ZrTaW2N4 (R-3m) by rVV10 => mean density of states in a window of roughly ±0.2 eV centred on E$_{F}$ 0.482 states/eV per atom
4H-Au (P63/mmc) by GGA-PBE => mean density of states in a window of roughly ±0.2 eV centred on E$_{F}$ 0.296 states/eV per atom
VCrS4 (P-6m2) by r2SCAN+rVV10 => mean density of states in a window of roughly ±0.2 eV centred on E$_{F}$ 0.355 states/eV per atom, DOS spin polarization near E$_{F}$ 55.30 %, maximum atom-resolved spin moment 2.364 μB
NaYBi6 (P4/mmm), at 1.5 GPa by DFT-LDA => mean density of states in a window of roughly ±0.2 eV centred on E$_{F}$ 0.472 states/eV per atom